{"formula": "H_i near HfO2/Ga-terminated GaAs(001)", "case": "0.1 Å into the GaAs from interface 2, the lower cation-terminated (001) face of GaAs against HfO2, bonded to 1 O at charge +1, bonded to 1 Ga + 1 Hf at charge -1", "xc": "DFT-HSE06", "remark": "one site in one model; a metastable level; the H stays a proton, with its electrons on the stack's own atoms; this method missed its lab check; includes rebonding", "vertical CTL from q = 0 to q = -1 with respect to the GaAs VBM [eV]": 1.53, "ionic relaxation energy in charge state -1 after a vertical transition from charge state 0 [eV]": 0.62, "total mass-weighted displacement, 0/-1 [amu^½ Å]": 10.8}